## tetragonal strontium chromium hafnium oxide Sr₂₄CrHf₃O₃₂ (space group P4/mmm, tetragonal)
r2SCAN results
bulk modulus: 95 GPa

## K5(CN2)3 (space group Im-3m)
r2SCAN results
energy of formation: -0.47 eV per atom

## tetragonal TiNbIr₂ intermetallic (space group P4/mmm, tetragonal), (3 1 1)-oriented surface
r2SCAN results
work function: 4.12 eV

## Ba2Cr2Ti4O13 (space group C2/m)
r²SCAN+U results
largest atomic moment: 2.35 μB
magnetisation: 0.00 T
lead of parallel spins over the best other order: -6 meV per magnetic atom